Calculations on Li2TlI3 in No. 115 with r2SCAN yield a bulk modulus B of 17 GPa.

With PBEsol, we obtain for the (11-20) surface of SrNi2Ge in R-3m (6.1 Å film) a density of states N(E) averaged over approximately E_F ± 0.2 eV of 0.699 states/eV per atom.

Calculations on In3AlPSb3 in Pmm2 with r²SCANh yield a calculated width of the largest electronic gap close to E_F of 0.840 eV and a calculated electronic gap between occupied and empty levels of 0.840 eV.

With HSE06, we obtain for Bi on the S site in MgCd5STe5 in No. 156 (1 in 4) a calculated electronic gap between occupied and empty levels of 0.603 eV, a M_tot per cell of 1 Bohr magnetons and a maximum local spin moment of 0.297 Bohr magnetons.

Calculations on the (11-20) surface plane of Y2SnN in No. 166 (7.0 Å film) with r2SCAN yield an E_vac − E_F of 3.2 eV.

With PBEsol, we obtain for a 2D form of tantalum disulfide a density of states N(E) averaged over approximately E_F ± 0.4 eV of 0.438 states/eV per atom.

Calculations on neutral antisite Cs on the K sublattice in Cs3KCl4 in No. 65 (32-atom cell, from the pure elements) with r²SCAN+D3(BJ)-ATM yield a formation energy of -0.1 eV.

With HSE06, we obtain for a neutral missing Ga atom in Mg2In3GaO8 in No. 166 (56-atom cell, from the pure elements) (remark: doubtful: it includes the strain energy of another functional's geometry) a formation energy of 10.3 eV.

With r2SCAN, we obtain for Pd on the Rh site (5-fold site) in La2MnRh3Sb4 in No. 21 (1 in 9) a substitution energy E_sub of 0.1 eV.

Calculations on Ir3Sn4 in R-3m with PET-OMAD-S (machine-learned potential) yield an E_f of -0.2 eV per atom.

Calculations on the (110) surface of FeIr2Ni8 in C2/m (3.4 Å film) with HISS (remark: doubtful: it includes the strain energy of another functional's geometry) yield a surface formation energy of 1.9 J m-2.

Calculations on Mo on the Fe site in diiron boride in No. 140 (1 in 16) with OFR2 (remark: doubtful: it includes the strain energy of another functional's geometry) yield a substitution energy E_sub of 0.6 eV.

Calculations on a neutral Ca interstitial in SrCaNI in R3m (28-atom cell, from the pure elements) with SOGGA (remark: doubtful: it includes the strain energy of another functional's geometry) yield a formation energy of 3.4 eV.

Calculations on the (10-10) surface plane of C14 YRu2 (9.0 Å film) with MS1 yield a density of states N(E) averaged over approximately E_F ± 0.2 eV of 1.231 states/eV per atom.

Calculations on Ga15Al9Se12P2S10 in No. 8 (far pair) with rVV10 yield a calculated width of the largest electronic gap close to E_F of 0.264 eV and a calculated electronic gap between occupied and empty levels of 0.000 eV.

Calculations on the (110) surface plane of Fe2CoPd3 in No. 123 (5.6 Å film) with PBEsol yield a surface formation energy of 2.2 J m-2.

With DD-r²SCANH, we obtain for Sn on the Al site in Rh2O3(II)-type alumina (1 in 16) a calculated width of the largest electronic gap close to E_F of 4.495 eV, a calculated electronic gap between occupied and empty levels of 2.699 eV, a M_tot per cell of 1 Bohr magnetons and a maximum local spin moment of 0.236 Bohr magnetons. Measurements on undoped Al2O3 (phase not stated) find a band gap of 8.7 eV (approximate value).

With HSE06, we obtain for Ti4InSiC2 in No. 187 a density of states N(E) averaged over approximately E_F ± 0.2 eV of 0.290 states/eV per atom.

Calculations on zirconium titanate in No. 31 with HSE06 yield an E_f of -3.3 eV per atom. As measured, ZrTiO4 (Pbcn) has a formation enthalpy of -2024.1 kJ/mol (298 K).

With PBEsol, we obtain for Na2Li2SrP2 in No. 166 a cell volume per atom of 20 Å^3/atom.

With r2SCAN, we obtain for CdZn3S2Se2 in No. 8 a calculated E_g (direct) of 1.826 eV.

With PBEsol, we obtain for Ru substituting for Fe (site 3 of 3) in ScFe12 in I4/mmm (1 in 24) a lattice parameter a of 8.152 Å, a lattice parameter c of 4.602 Å, an average distance from the dopant site to its 10 nearest neighbors of 2.516 Å and a change in average atomic volume of 1.649 %.

With PBEsol, we obtain for the (11-20) surface plane of SrAl2H2 in No. 164 (11.3 Å film) a surface formation energy of 1.2 J m-2.

Calculations on the (001) surface plane of gadolinium niobate in No. 88 (5.5 Å film) with HSEsol yield an ionization potential (IP) of 8.2 eV.

Calculations on a sheet of In2Ga2S3Se with PBEsol+D3 (remark: doubtful) yield an electron affinity (EA) of 4.3 eV.

With r²SCAN+rVV10, we obtain for the (100) surface of V4FeGe3 in I4/mcm (9.4 Å film) (remark: doubtful) a magnetic moment of 0.5 μB per atom.

Calculations on NbRhCoGa in No. 216 with PET-OMat-S (machine-learned potential) (remark: without LO-TO splitting) yield an ω_max(Γ) of 185 cm⁻¹.

Calculations on the (010) surface plane of W2B3 in No. 44 (12.3 Å film) with HISS yield an E_vac − E_F of 5.0 eV.

Calculations on the (001) surface plane of Zr2N in No. 141 (11.9 Å film) with PET-OMat-S (machine-learned potential) yield a surface formation energy of 1.6 J m-2.

With rigid-ion Morse (force field), we obtain for the (001) surface plane of MgSi2O5 in No. 63 (14.4 Å film) a surface formation energy of 1.1 J m-2.

With r2SCAN, we obtain for a neutral missing F atom in RaSnF6 in No. 148 (24-atom cell) a M_tot per cell of 1 Bohr magnetons.

Calculations on a neutral P vacancy in Al5N4P in I-4m2 (50-atom cell, from the pure elements) with LDA (remark: doubtful: it includes the strain energy of another functional's geometry) yield a formation energy of -0.3 eV.